Computed values

- 4H-silicon carbide in P6₃mc, hexagonal, Cᵢ–Oᵢ complex, 4H polytype, charge 0, C1 symmetry, atom: the defect's C, with 2 C and 2 Si as neighbours: r²SCAN highest local vibrational mode (LVM) frequency with only this atom allowed to move 1098 cm⁻¹, single-atom vibrational frequency along the axis of intermediate stiffness with all other atoms frozen 840 cm⁻¹, single-atom vibrational frequency in the softest direction with all other atoms frozen 553 cm⁻¹